Computed values

Calculations on an O atom (neighbours Zn at 1.93 Å (which has 4 O), Zn at 1.97 Å (3 O), In at 2.01 Å (4 O); 2.52 Å from the defect) at an O vacancy holding one H (charge -1; as H on metal; the missing O was bonded to 2 In, 1 Ga and 1 Zn; nearest metals Zn at 1.8 Å, In at 1.8 Å, Ga at 1.9 Å, In at 2.7 Å and Ga at 3.3 Å) in amorphous InGaZnO4 generated with a cooling rate of 270 K/ps with HSE06 on r²SCAN geometries (remark: such values missed their lab check; a learned potential made the glass; it may ionize in a larger cell; metals trap two of the electrons, and in HSE06 such forms are almost never as stable as charge +1; includes a lasting rearrangement of the glass; the sign means little, as η is near 1) yield a ¹⁷O quadrupole coupling C_Q (eQV_zz/h) of 4.86 MHz and a quadrupolar asymmetry parameter ηQ of 0.94.